DFT-PBEsol predicts that randomly distributed Zr_Al substitutional defects in tetragonal ZrAl3 (space group I4/mmm) (D0_23 structure, 5.8 defects per 100 lattice sites, i.e. 8% of the Al sublattice) has a d_min(Zr–Zr) of 2.77 Å, a shortest Zr–Al distance of 2.76 Å and a d_min(Al–Al) of 2.67 Å.